DFT results

Formula & Space group & Method & Calculated density [g/cm^3] & Average distance from each atom to its closest neighbor [Å] & Lattice constant a [Å] & Cell length c [Å] & First-shell ⟨d⟩ at the Se site [Å] \\
\hline
rhombohedral MoSnCu2Se6 & R3, rhombohedral & PBE & 5.902 & 2.426 & 6.617 & 18.16 & 2.428 \\